We ran transition-state theory on optB88-vdW//r2SCAN+rVV10 on the reaction Mo(NtBu)2(NMe2)2 → Mo(NtBu)(NMe2)2* + NtBu* (Mo(NtBu)2(NMe2)2 = bis(tert-butylimido)bis(dimethylamido)molybdenum) at a full inhibitor layer of butanal (bound by butanal → C4H7O* + ½ H2; 5.9 per nm²) on clean Mo(110) surface (1.54 nm² cell, gas at 10 Pa) (remark: not checked against measurements; a structure isn't fully relaxed; a surface atom is drawn up, over an unknown barrier; from a constrained structure, not a true saddle; its electronic state is in doubt; the final products' energy is unknown; the inhibitors move aside, over an unknown barrier; with estimated vibrations) and found that its log10 of the site-normalised net rate (s⁻¹) at 150 °C, parallel reactions not considered is -65.6, its log10 of the site-normalised net rate (s⁻¹) at 250 °C, parallel reactions not considered is -54.3 and its log10 of the site-normalised net rate (s⁻¹) at 350 °C, parallel reactions not considered is -46.6.

When the reaction Al-O + NH3 → Al-NH2 + H-O of one molecule with one Al-O bond in amorphous phase of Al2O3 (at one 1.82 Å bond picked as typical, with the attacked Al bonded to 5 O, and the leaving O to 3 Al at angles of 118° and 132° to the bond) is calculated with r2SCAN+rVV10 (remark: barely checked against measurements; a learned potential made the glass; other bonds change too; probably about 0.2 eV too low, to judge by coupled cluster on molecules; the search is unsure in glasses with a metal; the attacked bond doesn't fully break), the ΔE‡ (relative to the separated gas molecule and glass) is 2.48 eV.

We ran RPBE-D3(0) on r2SCAN+rVV10 geometries on a free-standing h-BN monolayer with one N vacancy and one O atom on its surface (the relaxed defect's two sides differ, and one is called the upper) (remark: r2SCAN+rVV10 missed the one such barrier measured; only between two bound sites, not for getting free; leaving the opening costs more; partly strain, at r2SCAN+rVV10's lattice constant) and found that its barrier to pass through the sheet from where it lands (from above) is 0.22 eV and its barrier to pass through the sheet from where it lands (from below) is 0.22 eV.

We ran HSE06 on O-site N in amorphous In-Ga mixed oxide ([In]:[Ga] = 1:1) (at an O site originally bonded to Ga at 1.84 Å, Ga at 1.84 Å, In at 2.18 Å) (remark: a learned potential made the glass; not checked against measurements, and a related check on crystals missed; a single hole may be bound too weakly; one site in one model; includes a lasting rearrangement of the glass) and found that its effective electron–electron correlation energy U is -0.04 eV.

We ran a collision-limit estimate on CCSD(T)//PBE0-D3(BJ) on the gas-phase reaction GaMe2(dmae) → GaMe2 + dmae (dmae: 2-dimethylaminoethoxo) (remark: not checked against measurements) and found that its log10 of an upper bound on the high-pressure rate constant in s⁻¹ at 200 °C is -32.7, its log10 of an upper bound on the high-pressure rate constant in s⁻¹ at 300 °C is -23.4 and its log10 of an upper bound on the high-pressure rate constant in s⁻¹ at 400 °C is -16.9.

We ran r²SCAN on an O atom (bonded to 2 Ga and 1 Zn; 3.38 Å from the defect) at interstitial H (charge -1; as H on metal; nearest metals In at 1.9 Å, In at 2.1 Å, Ga at 3.1 Å, Ga at 3.1 Å and Zn at 3.4 Å) in amorphous InGaZnO4 of low density (5.24 g/cm³) (remark: not checked against measurements; a learned potential made the glass; usually not the lowest form at this charge; without the cell's charged background, about 0.2 eV higher per unit of positive charge; with the core hole its sign may differ) and found that its O 1s binding energy shift without final-state effects, relative to the O average in the defect-free film is 0.43 eV and its O 1s binding energy shift without final-state effects, relative to the same atom in the absence of the defect is 0.10 eV.

We ran r²SCAN on an H atom (of a hydroxyl; nearest O at 0.979 and 2.26 Å; its O has In at 2.27 Å (which has 6 O), In at 2.31 Å (5 O), In at 2.41 Å (5 O)) at interstitial H (charge -1; as a hydroxyl; nearest metals In at 2.6 Å, In at 2.7 Å, In at 2.7 Å, Zn at 2.9 Å and Zn at 3.1 Å) in In-Zn-O in the amorphous phase (In:Zn at. ratio 1:1) (remark: such values missed their lab check, which had only other elements; a learned potential made the glass; metals trap two of the electrons, and in HSE06 such forms are almost never as stable as charge +1; includes a lasting rearrangement of the glass) and found that its C_Q(²H) is 0.263 MHz and its quadrupolar asymmetry is 0.05.

We ran r2SCAN+rVV10//rev-vdW-DF2 on CH3(ads) → CH2(ads) + H(ads) on Si-terminated tetragonal MoSi2(112) (remark: the same calculation in rev-vdW-DF2 missed its lab check; the surface itself rearranges) and found that its reaction barrier measured from the adsorbed reactant is 1.53 eV.